Formula  Case  Method  Remark  Result
the reaction Si3H8* → SiH3SiH2* + SiH3* on Si-terminated tetragonal WSi2(112) precovered with 8.0 Cl per nm²  1.24 nm² cell  optB88-vdW//rev-vdW-DF2  the same calculation in rev-vdW-DF2 missed its lab check on clean surfaces' barriers; the layer has a lower arrangement that the search missed; the surface itself rearranges; counts from the reactant's rearranged layer; the top may be too high, as its layer is in a higher form than the reactant's; may include a further rebuilding of the surface  energy of the transition state relative to the gas-phase reactant 1.59 eV; energy of the transition state less that on the clean surface, both relative to the gas 1.61 eV
cleavage of adsorbed Si2H6 to adsorbed SiH3SiH2 plus adsorbed H on Ru/Si-terminated CsCl-type RuSi(110) precovered to 6.2 CO per nm²  0.97 nm² of surface per periodic cell  r²SCAN+rVV10//rev-vdW-DF2  the same calculation in rev-vdW-DF2 missed its lab check on clean surfaces' barriers; the saddle has no imaginary mode on a rigid slab; any barrier to entering the layer is left out  energy of the transition state relative to the gas-phase reactant -0.62 eV
CH3OH* → CH2OH* + H* on Ru(0001) precovered with 9.8 CO/nm²  1.02 nm² of surface per periodic cell  rev-vdW-DF2  this method missed its lab check on clean surfaces' barriers; any barrier to entering the layer is left out  energy of the transition state relative to the gas-phase reactant 0.10 eV
RhCl3* ⟶ RhCl2* + Cl* on a 15.2 nm⁻² H-precovered, Si-terminated RhSi(011) surface (MnP type, b < a < c)  1.58 nm² of surface per periodic cell  rev-vdW-DF2  this method missed its lab check on clean surfaces' barriers; the saddle has no imaginary mode on a rigid slab  energy of the transition state relative to the gas-phase reactant -2.91 eV; energy of the transition state less that on the clean surface, both relative to the gas 1.50 eV
H-abstraction step Mo((CH3)3CN)2(N(CH3)2)2* → Mo((CH3)3CN)2(CH3NCH2)(N(CH3)2)* + H* on Mo(321) with a CO precoverage of 5.4 per nm²  1.67 nm² of surface per periodic cell  RPBE//rev-vdW-DF2  the barrier may be far too high, as the path may not begin at the reactant's lowest pose  energy of the transition state relative to the gas-phase reactant 2.72 eV
TaF5* → TaF4* + F* step on Si-terminated TaSi2(10-12) at a N(CH3)2 precoverage of 3.9 nm⁻²  1.53 nm² of surface per periodic cell  RPBE//rev-vdW-DF2  the layer rearranges into a higher form than its reference, and a lower one may exist  energy of the transition state relative to the gas-phase reactant 3.08 eV
reaction NiCp(NO)* → Ni(NO)* + (Cp)* on Ni/Si-terminated NiSi(111) precovered with 5.2 CH3 per nm²  1.16 nm² of surface per periodic cell  rev-vdW-DF2  this method missed its lab check on clean surfaces' barriers; the layer rearranges into a higher form than its reference, and a lower one may exist; a lower path may have been missed  energy of the transition state relative to the gas-phase reactant 0.98 eV
reaction Ti(C6H6)2* → Ti(C6H6)* + C6H6* on Si-terminated C54-TiSi2(111) precovered with 1.7 C6H6 per nm²  1.82 nm² of surface per periodic cell  RPBE//rev-vdW-DF2  the path may rise further; any barrier to entering the layer is left out; only an estimate, as no saddle converged  energy of the transition state relative to the gas-phase reactant 1.12 eV
HCOOH* → HCOO* + H* on Rh(111) precovered with 3.0 PF3/nm²  1.01 nm² of surface per periodic cell  optB88-vdW//rev-vdW-DF2  the same calculation in rev-vdW-DF2 missed its lab check on clean surfaces' barriers; any barrier to entering the layer is left out  energy of the transition state relative to the gas-phase reactant -0.42 eV
HCOOH(ads) → COOH(ads) + H(ads) on MeCp-covered Ir(211) (1.6 MeCp/nm²)  1.82 nm² of surface per periodic cell  r²SCAN+rVV10//rev-vdW-DF2  the same calculation in rev-vdW-DF2 missed its lab check on clean surfaces' barriers; any barrier to entering the layer is left out  energy of the transition state relative to the gas-phase reactant -1.22 eV
reaction SiH3CH3* → CH3* + SiH3* on Si-terminated PtSi(011) (axes b < a < c) precovered with 4.4 PF3 per nm²  1.58 nm² of surface per periodic cell  r²SCAN+rVV10//rev-vdW-DF2  the same calculation in rev-vdW-DF2 missed its lab check on clean surfaces' barriers; counts from the reactant's rearranged layer; the search may have missed a lower arrangement of the layer  energy of the transition state relative to the gas-phase reactant 0.75 eV; energy of the transition state less that on the clean surface, both relative to the gas -0.08 eV
the reaction MoO2Br2* → MoOBr2* + O* on Si-terminated Mo3Si(110) precovered with 7.4 Cl per nm²  1.35 nm² cell  r²SCAN+rVV10//rev-vdW-DF2  the same calculation in rev-vdW-DF2 missed its lab check on clean surfaces' barriers; the saddle has no imaginary mode on a rigid slab; the layer rearranges into a higher form than its reference, and a lower one may exist  energy of the transition state relative to the gas-phase reactant -0.96 eV